Calculated properties

compound; symmetry; case; functional; remark; result
MgBeZn2Te4; P3m1; Ga substituting for Zn (site 1 of 2), 1 in 8; DD-RSH-CAM; -; calculated gap between filled and empty levels 0.000 eV
BaRh2Ge2; I4/mmm, tetragonal; -; r2SCAN+SOC; -; energy of formation -0.82 eV/atom
AgCu4Zn5; P4/mmm, tetragonal; (110) slab, 6.0 Å thick layer; r²SCAN; -; "mean distance to the nearest neighbour 2.506 Å; distance between the film's outermost nuclei 4.382 Å; shortest distance between two atoms 2.434 Å"
Sr2YAgSe4; P2/m, monoclinic; neutral Y vacancy (V_Y), supercell size: 32 atoms; DD-RSH-CAM; doubtful: the moment doesn't fit the electron count, so bands are partly filled on this k-mesh; "calculated widest gap near the Fermi level 1.600 eV; calculated gap between filled and empty levels 0.000 eV; net spin moment of the cell 1.5 μB; largest spin moment on one atom 0.217 μB"
ordered YAs0.5Sb0.5; -; (11-20) surface slab, ~8 Å thick, indexed on the ordered crystal's axes, outermost Y replaced by La; mBEEF; -; density of states within about 0.2 eV of the Fermi level 0.140 states/eV per atom
Mg4HfSnO8; F-43m; -; HSE; -; "calculated widest gap near the Fermi level 4.395 eV; calculated gap between filled and empty levels 4.395 eV"
orthorhombic Cu3Ge; -; -; PET-OMat-S (machine-learned potential); -; energy of formation -0.01 eV/atom
CaCuAs; P-62m, hexagonal; (10-10) slab, 17.5 Å thick layer; r²SCAN; -; surface energy 1.02 J/m2
TaWV2S8; P3m1, trigonal; neutral S vacancy (Vac_S) (site 6 of 8), supercell size: 36 atoms; MVS; -; "density of states within about 0.4 eV of the Fermi level 0.365 states/eV per atom; spin polarisation near the Fermi level -9.22 %; net spin moment of the cell 5.653 μB; largest spin moment on one atom 0.940 μB"
SnS2; R-3m; Fe substituting for Sn (site 1 of 2), 1 in 12; r²SCAN; doubtful: it includes the strain energy of another functional's geometry; substitution energy 1.23 eV
KCaAs; P4/nmm, tetragonal; neutral As vacancy (V_As), 24-atom supercell, referenced to the pure elements; GGA-PBEsol; -; defect formation energy 3.61 eV
Cs4BeP2; R-3m, rhombohedral; neutral Cs vacancy (V_Cs) (11-fold site), supercell size: 28 atoms; WC; -; "calculated widest gap near the Fermi level 1.124 eV; calculated gap between filled and empty levels 0.000 eV"
B1 PuS; -; N atom occupying a S lattice site (N_S), on 1 of 16 sublattice sites; HSE; -; "net spin moment of the cell 88.62 μB; largest spin moment on one atom 5.008 μB"
Hf2ZrTiS8; P1, triclinic; N atom occupying a S lattice site (N_S) (site 8 of 8), on 1 of 16 sublattice sites; rVV10; doubtful: it relaxed to a cell whose proportions differ from the given one's by over 8%; substitution energy 1.56 eV
CsRb3Na2As2; P3m1; -; r²SCAN; -; energy of formation -0.47 eV/atom
Ir3Rh; P6_3/mmc, hexagonal; -; HSEsol; -; calculated band gap 0.00 eV